Simulation summary

compound  system  theory  remark  Co-N distance in the transition state (breaking bond) [Å]  magnitude of the transition state's imaginary frequency (rigid slab) [cm-1]  net Bader charge on the adsorbate in the transition state [e]  zero-point correction to the forward barrier [eV]
reaction Co(CH3CH(CH3)NCHCHNC(CH3)CH3)(iPr-dad)* → Co(iPr-dad)* + CH3CH(CH3)NCHCHNC(CH3)CH3* on Al/Co-terminated CoAl(110)  iPr-dad: 1,4-diisopropyl-1,4-diazabutadiene  rev-vdW-DF2  the barrier may be far too high, as the path may not begin at the reactant's lowest pose  2.74  19  -2.28  -0.04